MnB4 in P21/c by GGA-PBE → mass density 4.52 g/cc, signed distance to the hull of all other phases (positive above) -71 meV/atom, cohesive energy (E$_{coh}$) 6.07 eV atom⁻¹, N(E$_{F}$) 0.03 per eV per atom [experiment: MnB4 (monoclinic): density 4.45 g/cm³ (theoretical density)]